RPBE//r2SCAN+rVV10 run on OH-terminated α-cristobalite SiO2(101), 4.9 single SiOH/nm², reaction O-SiMe3* + O → O-SiMe2(CH2)* + OH (hydrogen abstraction by a radical; following O-H* + SiMe3(NMe2) → O-SiMe3* + HNMe2; the grafted Si is bonded to one O of the surface), lateral cell area of 1.63 nm² (remark: not checked against measurements) finished: energy of adsorption before reaction, with negative values for bound states = -0.02 eV, reaction energy after desorption of the gaseous product, relative to the separated reactants = -0.17 eV, energy of the separated products relative to the separated reactants, at the best site found = -0.22 eV, pre-desorption reaction energy, from separated reactants to adsorbed products = -0.19 eV, E_des of the gaseous product = 0.02 eV